First-principles data

- Sc4TiN5 (I4/mmm): r2SCAN phonon energy at 50% accumulation of the 77 K electrical resistivity 18 meV